DFT results

- α-cristobalite SiO2(101) with a single-silanol density of 4.9 nm⁻², band of the O-H stretch of hydrogen-bonded OH bonded to Si (one mode per cell) at the reacting site before the step O-Ru(EtCp)* + N2H4 → O-Ru(NHNH2)* + EtCpH (earlier: Ru(EtCp)(dmpd) binds at O-H and loses dmpd as Hdmpd; dmpd = 2,4-dimethylpentadienyl), simulation cell of 1.6 nm²: GGA-PBEsol (remark: another conformer than in r2SCAN+rVV10) average length of the stretching bonds 0.997 Å
- baddeleyite-type hafnium dioxide, silicon atom occupying a hafnium lattice site adjacent to a lutetium atom occupying a hafnium lattice site (SiHf–LuHf), charge -1, atom: Lu with 7 O at 2.12 to 2.32 Å, part of the defect: r2SCAN meta-GGA ground-state Bader charge of Lu 2.21 e